Simulation summary

formula, symmetry, case, method, remark, result
Ga₂NiS₄, C2/m, "-4.5% biaxial strain in the (001) plane, other dimensions held", r²SCAN+D3(BJ), -, net magnetic moment μ 0.00 μ_B/atom
CaCu₂SiTe₄, I-42m, -, r²SCAN, -, crystal density 4.955 g/cm^3; average nearest-neighbor distance ⟨dNN⟩ 2.621 angstrom; lattice constant a 6.542 angstrom; length of lattice vector c 11.05 angstrom; mean distance between the calcium site and the 4 closest atoms 3.064 angstrom
FeNi₂Ta, Amm2, -, GGA-PBEsol, -, net magnetic moment μ 0.21 μ_B/atom
AuClCs₄I₂, P-1, -, GGA-PBEsol, doubtful, electron effective mass m* 0.66 m_0
Hf2FeSi, Cmcm, -, r²SCAN, -, net magnetic moment μ 0.14 μ_B/atom
Hf₂NbS₈Sn, P2/m, "+2% uniaxial strain along [001], other dimensions held", HSE06+D3(BJ), -, theoretical E_gap 0.00 eV
Co₂Mo₃Ni, P-6m2, -, PET-OMat-S (machine-learned potential), doubtful: the cell is unstable against strain in DFT, elastic stiffness constant C44 84.71 GPa; VRH Poisson's ratio 0.426
N₁₂P₆SZn₄, I-43m, -3% uniaxial strain along [111], r²SCAN, -, volume per atom 11.7 Å³ per atom